DFT results

* Ta2Ru5Ge (Pbam): r2SCAN meta-GGA interband part of Im ε(ω) at a photon energy of 0.5 eV 50, interband part of Im ε(ω) at a photon energy of 0.75 eV 49, interband part of Im ε(ω) at a photon energy of 1 eV 30, interband part of Im ε(ω) at a photon energy of 1.25 eV 30, interband part of Im ε(ω) at a photon energy of 1.5 eV 27, interband part of Im ε(ω) at a photon energy of 2 eV 22
* ZnCo₄O₈ (C2/m): r2SCAN+U ΔEf -1.09 eV/atom